First-principles data

unsupported (010) nanosheet comprising 6 cationic layers of orthorhombic Pca21-Hf₀.₅Zr₀.₅O₂, c as the polar axis, Hf and Zr alternating plane by plane, each face of the 27 Å² slab cell carrying 2 × (NH instead of O) / one-shot HSE06 on r2SCAN+rVV10 orbitals and geometries (remark: not checked against measurements; the bare film is only metastable) / energy change from the bare film (per O replaced by NH, taking up NH3 and giving off H2O, negative if favorable) 0.823 eV
a free-standing (001) film of 6 cation layers cut from polar orthorhombic (Pca21) ZrO2, polar axis c, with 2 H2O taken up on each face per 27 Å² cell, faces named by its polarization as cut / HSE06 on r2SCAN+rVV10 geometries (remark: the same calculation in r2SCAN+rVV10 missed its lab check; the film left that phase as it relaxed, and what it became depends on the search; rough, as the bare film leaves this phase) / energy change from the bare film (per H2O taken up, negative if favorable) -1.200 eV